Relaxed structures from a DFT study of an O vacancy near the interface of HfO2 on GaAs(110)

They can include metastable forms and reference structures, such as a clean host or a free molecule. Learned potentials proposed many of the starting structures, and made any amorphous part.

A periodic cell (As48Ga48H4Hf39O77, charge +1, net moment 1 μB), relaxed in HSE06:
216
Lattice="11.3358 0 0 0 12.0234 0 -0.0142 0.5917 27.5038" pbc="T T T"
As 7.039 0.122 0.001
Ga 8.202 2.275 0.135
As 1.25 0.115 0.311
As 6.895 4.383 0.294
Ga 2.836 2.055 0.438
As 1.323 4.046 0.438
Ga 8.687 10.391 0.491
Ga 8.497 6.175 0.646
Ga 2.666 10.17 0.587
As 1.298 8.091 0.729
As 7.333 8.33 0.657
Ga 2.627 6.033 0.81
Ga 5.844 0.193 2.207
As 9.81 2.184 2.2
Ga 0.012 0.236 2.41
As 4.295 2.122 2.42
Ga 5.652 4.178 2.424
As 4.31 10.25 2.385
Ga 11.304 4.093 2.469
As 4.318 6.214 2.512
Ga 5.696 8.247 2.512
As 9.95 6.146 2.571
As 9.954 10.259 2.56
Ga 11.246 8.21 2.713
Ga 8.511 2.161 4.312
As 1.427 0.216 4.431
As 7.076 0.174 4.355
Ga 2.914 2.163 4.449
As 1.461 4.155 4.415
As 7.076 4.151 4.425
Ga 2.864 10.245 4.412
Ga 2.852 6.189 4.496
Ga 8.467 6.159 4.515
As 7.101 8.2 4.504
Ga 8.491 10.225 4.513
As 1.467 8.213 4.56
As 9.924 2.182 6.344
Ga 5.685 0.175 6.376
Ga 0.023 4.175 6.403
As 4.251 10.21 6.437
Ga 0.014 0.19 6.456
As 4.27 2.168 6.478
Ga 5.679 4.17 6.45
As 4.276 6.182 6.492
As 9.934 6.18 6.471
Ga 0.011 8.193 6.532
Ga 5.667 8.205 6.484
As 9.943 10.2 6.491
Ga 8.51 2.181 8.358
As 1.456 4.184 8.389
As 7.113 12.182 8.368
Ga 2.839 2.162 8.472
As 7.086 4.178 8.456
Ga 2.864 6.186 8.502
Ga 8.506 6.184 8.465
As 1.448 8.18 8.511
As 7.092 8.2 8.479
Ga 2.83 10.211 8.451
Ga 8.538 10.185 8.5
As 1.404 12.202 8.492
As 9.972 2.2 10.339
Ga 5.669 12.185 10.339
Ga 0.063 4.192 10.373
Ga 5.621 4.172 10.442
As 4.236 2.148 10.484
As 4.255 6.203 10.533
As 9.932 6.167 10.458
Ga 0.055 8.135 10.524
Ga 5.642 8.229 10.458
As 4.197 10.213 10.475
As 9.999 10.15 10.504
Ga 0.014 12.204 10.54
As 7.29 12.172 12.192
Ga 8.487 2.276 12.25
As 1.525 4.157 12.342
As 7.018 4.187 12.443
Ga 8.377 6.202 12.352
As 7.016 8.217 12.464
Ga 8.562 10.104 12.474
Ga 2.746 10.21 12.502
Ga 2.911 2.115 12.58
As 1.46 8.113 12.566
As 1.362 12.223 12.639
Ga 2.966 6.133 12.659
Ga 5.709 12.073 13.928
As 10.004 2.329 14.203
Ga 11.326 4.478 14.159
As 9.666 6.224 14.404
Ga 11.172 8.186 14.389
As 4.164 10.229 14.426
As 4.37 2.03 14.548
Ga 5.681 4.144 14.526
Ga 5.641 8.238 14.516
Ga 11.135 12.233 14.617
As 9.784 10.197 14.665
As 4.288 6.173 14.772
H 8.972 2.376 15.31
O 1.137 5.032 15.46
O 6.511 11.666 15.62
H 6.582 8.469 15.745
O 7.01 4.107 15.964
O 0.381 8.002 16.304
O 0.111 0.76 16.499
Hf 4.431 11.959 16.602
Hf 8.299 5.585 16.711
Hf 1.56 6.271 16.813
O 8.58 7.861 17.147
Hf 10.124 8.986 17.218
O 9.036 3.794 17.326
O 3.157 1.295 17.436
O 6.515 6.289 17.428
Hf 7.287 11.579 17.394
O 5.919 1.169 17.477
O 2.748 10.848 17.488
Hf 6.927 2.868 17.644
O 3.213 7.541 17.634
O 8.563 1.283 17.743
Hf 10.376 2.319 17.665
O 2.893 4.961 17.726
O 5.381 10.517 17.779
O 5.108 3.794 17.869
O 9.121 10.664 17.879
Hf 4.622 5.995 17.999
Hf 1.419 12.381 17.996
O 0.25 5.568 18.074
O 1.098 2.502 18.206
Hf 3.234 3.095 18.415
Hf 3.679 9.346 18.469
O 8.715 5.968 18.714
Hf 7.375 7.549 18.927
O 10.592 8.005 19.019
O 10.876 0.852 19.103
O 5.253 7.759 19.223
O 7.252 11.793 19.483
Hf 10.53 5.986 19.622
O 7.169 3.232 19.682
O 10.408 3.409 19.669
Hf 9.297 11.763 19.67
O 7.628 9.28 19.807
O 2.076 9.172 19.861
O 1.977 0.744 19.975
O 4.913 5.26 19.972
O 4.348 2.195 20.059
O 2.237 3.801 20.066
O 4.196 10.348 20.215
Hf 0.732 2.436 20.459
Hf 0.137 9.046 20.48
Hf 6.259 10.475 20.639
O 7.23 6.836 20.831
O 8.948 1.275 21.015
Hf 8.784 3.426 20.953
Hf 5.536 3.502 20.973
O 0.652 6.488 21.023
O 10.154 10.551 21.04
O 9.412 5.312 21.214
Hf 3.496 0.649 21.267
Hf 5.236 6.81 21.276
O 3.268 7.111 21.428
Hf 2.243 5.214 21.564
O 5.423 12.12 21.588
O 10.008 8.032 21.732
Hf 3.11 9.201 21.751
O 5.274 8.842 21.883
O 0.157 1.323 22.101
O 0.87 3.741 22.113
O 7.222 4.366 22.128
O 4.1 4.344 22.236
O 1.136 8.912 22.286
O 7.537 10.862 22.308
O 2.868 1.932 22.584
Hf 8.17 6.291 22.591
O 3.05 11.1 22.556
O 5.909 2.35 22.702
Hf 9.187 9.603 22.771
Hf 9.671 0.947 22.928
O 9.313 3.031 22.881
Hf 0.178 7.252 23.129
O 5.869 6.537 23.189
O 7.733 8.297 23.349
O 1.761 5.915 23.387
Hf 6.247 12.3 23.386
O 9.97 6.056 23.635
Hf 0.942 2.462 23.758
O 10.028 11.172 23.8
Hf 5.788 8.67 23.921
O 3.521 8.884 23.95
O 7.892 1.167 24.044
Hf 4.213 3.082 23.957
Hf 7.585 3.217 24.033
O 10.243 8.619 24.212
O 5.544 10.633 24.287
O 4.58 0.976 24.452
O 7.796 5.352 24.494
O 10.725 1.474 24.64
Hf 3.416 11.393 24.559
O 1.723 12.452 24.67
O 2.421 3.247 24.843
O 3.998 5.072 24.788
O 0.175 4.253 24.905
O 5.902 3.562 25.016
Hf 5.805 5.708 25.222
O 0.874 7.292 25.189
Hf 2.027 5.276 25.311
O 0.951 9.886 25.349
Hf 9.802 5.103 25.404
Hf 11.321 11.688 25.425
O 5.668 7.649 25.567
Hf 2.545 8.565 25.693
O 8.799 3.392 25.792
Hf 10.725 8.597 26.123
O 3.418 10.336 26.316
O 3.105 6.789 26.427
O 9.734 6.801 26.581
O 10.011 10.454 26.609
H 3.88 2.621 26.783
H 6.421 8.874 26.965

A periodic cell (As48Ga48H4Hf39O77), relaxed in HSE06:
216
Lattice="11.3358 0 0 0 12.0234 0 -0.0142 0.5917 27.5038" pbc="T T T"
As 7.053 0.102 0.001
Ga 8.213 2.26 0.111
As 1.255 0.099 0.309
As 6.902 4.362 0.283
Ga 2.843 2.035 0.438
As 1.339 4.027 0.443
Ga 8.696 10.363 0.485
Ga 8.509 6.149 0.635
As 7.34 8.304 0.65
Ga 2.665 10.146 0.575
As 1.302 8.068 0.729
Ga 2.639 6.017 0.801
Ga 5.856 0.18 2.202
As 9.819 2.172 2.193
Ga 0.021 0.225 2.405
As 4.308 2.11 2.418
Ga 5.667 4.166 2.413
As 4.317 10.237 2.373
Ga 11.316 4.079 2.463
As 4.33 6.201 2.506
Ga 5.706 8.234 2.504
As 9.96 6.132 2.566
As 9.963 10.245 2.558
Ga 11.257 8.196 2.707
Ga 8.523 2.155 4.305
As 1.438 0.21 4.426
As 7.088 0.167 4.352
Ga 2.927 2.157 4.445
As 1.473 4.149 4.411
As 7.087 4.145 4.42
Ga 2.877 10.238 4.403
Ga 2.865 6.183 4.489
Ga 8.48 6.152 4.508
As 7.112 8.194 4.496
Ga 8.505 10.219 4.51
As 1.478 8.206 4.556
As 9.936 2.182 6.338
Ga 5.698 0.174 6.375
Ga 0.037 4.175 6.4
Ga 5.692 4.17 6.446
As 4.262 10.21 6.429
Ga 0.029 0.19 6.453
As 4.283 2.168 6.474
As 4.288 6.183 6.487
As 9.946 6.18 6.467
Ga 0.026 8.194 6.532
Ga 5.68 8.205 6.477
As 9.956 10.2 6.488
Ga 8.524 2.187 8.354
As 1.469 4.191 8.384
Ga 2.845 10.217 8.447
As 7.125 12.188 8.367
As 1.418 0.185 8.488
Ga 2.854 2.168 8.471
As 7.1 4.184 8.451
Ga 2.877 6.194 8.501
Ga 8.519 6.191 8.463
As 1.459 8.187 8.512
As 7.105 8.207 8.471
Ga 8.554 10.192 8.499
As 9.986 2.211 10.332
Ga 5.686 12.198 10.345
Ga 0.074 4.207 10.37
Ga 5.637 4.186 10.44
As 4.25 2.162 10.482
As 4.27 6.217 10.527
As 9.943 6.18 10.454
Ga 0.067 8.149 10.532
Ga 5.657 8.243 10.453
As 4.21 10.226 10.47
As 10.01 10.165 10.502
Ga 0.031 12.215 10.54
Ga 8.504 2.295 12.248
As 7.3 12.192 12.201
As 1.537 4.183 12.333
As 7.036 4.207 12.436
Ga 8.394 6.225 12.358
As 7.036 8.242 12.452
Ga 8.588 10.128 12.489
Ga 2.748 10.219 12.495
Ga 2.918 2.139 12.578
As 1.465 8.124 12.572
As 1.374 12.241 12.635
Ga 2.983 6.157 12.66
Ga 5.695 12.106 13.924
As 10.028 2.365 14.191
Ga 0.008 4.522 14.155
As 9.679 6.259 14.409
Ga 11.188 8.217 14.42
As 4.171 10.243 14.408
As 4.366 2.068 14.545
Ga 5.701 4.175 14.523
Ga 5.663 8.262 14.507
Ga 11.127 12.25 14.61
As 9.8 10.21 14.665
As 4.312 6.199 14.761
H 8.987 2.42 15.288
O 1.175 5.101 15.427
O 6.462 11.702 15.618
H 6.62 8.484 15.725
O 7.024 4.147 15.957
O 0.397 8.045 16.319
O 0.098 0.776 16.483
Hf 4.402 11.968 16.605
Hf 8.323 5.633 16.732
Hf 1.553 6.292 16.837
O 8.626 7.895 17.215
O 9.057 3.841 17.317
Hf 10.189 9.053 17.323
O 3.118 1.278 17.435
O 6.527 6.311 17.44
Hf 7.26 11.654 17.393
O 5.868 1.223 17.483
O 2.73 10.833 17.471
O 8.522 1.349 17.647
Hf 10.371 2.342 17.648
Hf 6.923 2.899 17.623
O 3.224 7.539 17.643
O 2.886 4.968 17.73
O 9.033 10.706 17.748
O 5.356 10.544 17.782
O 5.092 3.823 17.855
O 0.227 5.536 18.043
Hf 4.63 5.99 18.01
Hf 1.364 12.337 18.007
O 1.087 2.495 18.203
Hf 3.224 3.082 18.401
Hf 3.669 9.359 18.472
O 8.72 5.973 18.741
Hf 7.407 7.568 18.94
O 10.668 7.941 19.037
O 10.843 0.888 19.083
O 5.274 7.777 19.235
O 7.297 11.768 19.476
Hf 10.548 5.935 19.637
Hf 9.393 11.624 19.601
O 7.157 3.229 19.665
O 10.415 3.432 19.665
O 2.078 9.169 19.86
O 7.713 9.282 19.86
O 1.965 0.729 19.969
O 4.346 2.181 20.049
O 4.905 5.252 19.985
O 2.236 3.775 20.06
O 4.2 10.358 20.215
Hf 0.725 2.416 20.447
Hf 0.1 9.132 20.421
Hf 6.285 10.478 20.631
O 7.234 6.821 20.834
Hf 8.782 3.369 20.931
O 8.983 1.238 20.965
Hf 5.533 3.483 20.977
O 0.652 6.382 21.058
Hf 3.503 0.614 21.243
O 9.399 5.27 21.215
O 10.134 10.611 21.181
Hf 5.242 6.823 21.261
O 3.267 7.089 21.428
Hf 2.258 5.173 21.573
O 5.437 12.11 21.58
O 10.022 8.034 21.706
Hf 3.091 9.182 21.738
O 5.271 8.837 21.881
O 0.184 1.277 22.091
O 0.893 3.692 22.121
O 7.226 4.322 22.125
O 4.103 4.289 22.251
O 1.131 8.913 22.27
O 7.508 10.824 22.339
O 2.895 1.878 22.591
Hf 8.175 6.248 22.576
O 3.062 11.079 22.555
O 5.919 2.315 22.706
Hf 9.181 9.571 22.783
Hf 9.683 0.878 22.861
O 9.319 2.969 22.855
Hf 0.194 7.24 23.084
O 5.857 6.505 23.176
O 1.779 5.896 23.392
O 7.729 8.251 23.351
Hf 6.254 12.267 23.387
O 9.983 6.04 23.618
Hf 0.954 2.406 23.751
O 9.999 11.139 23.847
Hf 5.794 8.651 23.911
O 3.52 8.858 23.947
O 7.906 1.124 24.025
Hf 4.223 3.037 23.965
Hf 7.599 3.169 24.012
O 10.246 8.582 24.206
O 5.538 10.605 24.303
O 4.591 0.946 24.475
O 7.807 5.316 24.477
O 10.724 1.437 24.612
Hf 3.421 11.368 24.554
O 1.72 12.42 24.673
O 2.423 3.212 24.843
O 4.004 5.032 24.799
O 0.181 4.227 24.908
O 5.921 3.532 25.01
Hf 5.815 5.68 25.189
O 0.879 7.27 25.179
Hf 2.029 5.244 25.299
Hf 9.809 5.083 25.38
O 0.948 9.862 25.351
Hf 11.304 11.665 25.414
O 5.676 7.618 25.555
Hf 2.543 8.536 25.675
O 8.812 3.366 25.785
Hf 10.733 8.567 26.107
O 3.413 10.31 26.314
O 3.106 6.767 26.423
O 9.74 6.769 26.577
O 10.015 10.421 26.622
H 3.893 2.601 26.79
H 6.429 8.842 26.956

A periodic cell (As48Ga48H4Hf39O77, charge -1, net moment 1 μB), relaxed in HSE06:
216
Lattice="11.3358 0 0 0 12.0234 0 -0.0142 0.5917 27.5038" pbc="T T T"
As 7.053 0.099 0.001
Ga 8.21 2.261 0.09
As 1.254 0.097 0.312
As 6.9 4.362 0.279
Ga 2.845 2.03 0.442
As 1.348 4.025 0.449
Ga 8.696 10.359 0.482
Ga 8.513 6.143 0.635
Ga 2.662 10.142 0.576
As 1.296 8.067 0.73
As 7.341 8.297 0.65
Ga 2.639 6.021 0.8
Ga 5.859 0.174 2.204
As 9.816 2.167 2.185
Ga 0.019 0.22 2.406
As 4.31 2.104 2.422
Ga 5.67 4.161 2.41
As 4.317 10.23 2.372
Ga 11.32 4.07 2.464
As 4.33 6.196 2.507
Ga 5.707 8.227 2.504
As 9.962 6.124 2.567
As 9.961 10.239 2.558
Ga 11.257 8.191 2.708
Ga 8.526 2.146 4.3
As 1.438 0.2 4.426
As 7.088 0.159 4.353
Ga 2.928 2.148 4.448
As 1.472 4.139 4.417
As 7.086 4.135 4.418
Ga 2.878 10.228 4.404
Ga 8.482 6.141 4.51
Ga 2.865 6.173 4.492
As 7.113 8.184 4.496
Ga 8.505 10.21 4.511
As 1.476 8.197 4.558
As 9.934 2.17 6.334
Ga 5.699 0.162 6.378
Ga 0.037 4.161 6.41
Ga 5.693 4.158 6.447
As 4.263 10.196 6.429
Ga 0.029 0.178 6.453
As 4.282 2.156 6.476
As 4.285 6.169 6.491
As 9.944 6.166 6.47
Ga 0.024 8.179 6.536
Ga 5.681 8.19 6.478
As 9.954 10.188 6.487
Ga 8.524 2.172 8.357
As 1.465 4.175 8.397
Ga 2.842 10.198 8.449
As 7.122 12.173 8.369
Ga 2.854 2.154 8.476
As 7.096 4.168 8.451
Ga 2.877 6.176 8.513
Ga 8.519 6.173 8.472
As 1.455 8.169 8.514
As 7.102 8.189 8.471
Ga 8.551 10.176 8.502
As 1.419 12.192 8.482
As 9.984 2.191 10.326
Ga 5.675 12.176 10.348
Ga 0.078 4.184 10.397
Ga 5.634 4.169 10.447
As 4.246 2.144 10.483
As 4.257 6.194 10.543
As 9.944 6.158 10.461
Ga 0.062 8.13 10.538
Ga 5.647 8.216 10.453
As 4.202 10.202 10.47
As 10.008 10.15 10.497
Ga 0.032 12.2 10.537
As 7.283 12.168 12.196
Ga 8.529 2.248 12.268
As 1.519 4.163 12.374
As 7.054 4.169 12.42
Ga 8.4 6.195 12.373
As 7.041 8.216 12.435
Ga 8.577 10.109 12.482
Ga 2.732 10.2 12.5
Ga 2.908 2.127 12.582
As 1.451 8.106 12.579
As 1.362 12.226 12.63
Ga 2.966 6.135 12.696
Ga 5.669 12.09 13.918
As 10.033 2.357 14.215
Ga 0.008 4.477 14.244
As 9.677 6.235 14.428
Ga 11.164 8.207 14.424
As 4.158 10.225 14.409
As 4.367 2.065 14.54
Ga 5.717 4.169 14.502
Ga 5.674 8.26 14.491
As 9.771 10.198 14.644
Ga 11.125 12.223 14.626
As 4.346 6.193 14.762
H 8.958 2.476 15.267
O 1.254 5.246 15.345
O 6.42 11.678 15.618
H 6.644 8.491 15.696
O 7.023 4.169 15.938
O 0.394 8.082 16.314
O 0.169 0.594 16.448
Hf 4.412 11.958 16.633
Hf 8.302 5.663 16.75
Hf 1.526 6.326 16.855
O 8.619 7.933 17.23
Hf 10.197 9.071 17.34
O 3.135 1.287 17.438
O 8.474 1.378 17.442
O 6.517 6.337 17.447
Hf 7.31 11.713 17.352
O 5.85 1.218 17.499
O 8.917 3.885 17.462
O 2.739 10.836 17.487
Hf 6.911 2.915 17.608
O 3.211 7.554 17.643
Hf 10.325 2.463 17.657
O 2.853 4.992 17.749
O 9.066 10.737 17.738
O 5.071 3.85 17.832
O 5.36 10.535 17.822
O 0.142 5.502 17.958
Hf 4.61 5.998 17.998
Hf 1.357 12.363 17.99
O 1.115 2.489 18.223
Hf 3.209 3.09 18.395
Hf 3.675 9.373 18.481
O 8.719 6.037 18.768
Hf 7.4 7.602 18.944
O 10.728 7.923 19.016
O 10.857 0.896 19.062
O 5.262 7.794 19.243
O 7.342 11.796 19.445
Hf 10.553 5.906 19.624
Hf 9.444 11.615 19.593
O 7.136 3.217 19.67
O 10.477 3.524 19.704
O 2.08 9.176 19.875
O 7.734 9.304 19.876
O 1.97 0.718 20.004
O 4.896 5.261 19.986
O 4.339 2.193 20.053
O 2.24 3.784 20.069
O 4.191 10.389 20.229
Hf 0.738 2.409 20.44
Hf 0.101 9.126 20.416
Hf 6.293 10.522 20.582
O 7.225 6.845 20.837
Hf 8.787 3.373 20.9
O 9.013 1.255 20.95
Hf 5.527 3.494 20.973
O 0.65 6.372 21.054
Hf 3.51 0.617 21.243
O 9.383 5.286 21.208
O 10.158 10.626 21.201
Hf 5.234 6.841 21.25
O 3.261 7.098 21.441
Hf 2.262 5.172 21.577
O 5.459 12.134 21.564
O 10.024 8.042 21.701
Hf 3.091 9.195 21.742
O 5.268 8.854 21.876
O 0.195 1.276 22.101
O 0.917 3.687 22.14
O 7.226 4.328 22.114
O 4.1 4.291 22.263
O 1.135 8.917 22.283
O 7.516 10.842 22.321
O 2.907 1.873 22.614
Hf 8.172 6.255 22.562
O 3.081 11.087 22.573
O 5.923 2.324 22.711
Hf 9.691 0.888 22.848
O 9.316 2.977 22.836
Hf 9.181 9.585 22.772
Hf 0.194 7.245 23.075
O 5.852 6.514 23.171
O 7.73 8.263 23.345
O 1.778 5.906 23.397
Hf 6.265 12.27 23.375
O 9.982 6.046 23.612
Hf 0.97 2.4 23.751
Hf 5.798 8.659 23.899
O 9.992 11.147 23.852
O 7.911 1.133 24.018
Hf 4.225 3.041 23.97
Hf 7.593 3.177 23.985
O 3.525 8.865 23.955
O 10.24 8.589 24.202
O 5.552 10.613 24.304
O 4.609 0.952 24.486
O 7.806 5.32 24.467
O 10.729 1.443 24.61
Hf 3.437 11.379 24.562
O 1.725 12.416 24.686
O 4.003 5.04 24.804
O 2.428 3.216 24.858
O 0.183 4.235 24.916
O 5.926 3.543 25.009
Hf 5.816 5.69 25.174
O 0.873 7.276 25.182
Hf 2.027 5.249 25.298
Hf 9.806 5.086 25.368
O 0.941 9.863 25.358
Hf 11.3 11.669 25.409
O 5.686 7.627 25.55
Hf 2.539 8.543 25.669
O 8.809 3.37 25.777
Hf 10.728 8.568 26.098
O 3.412 10.311 26.32
O 3.102 6.777 26.426
O 9.738 6.766 26.576
O 10.011 10.424 26.622
H 3.898 2.587 26.798
H 6.432 8.823 26.954
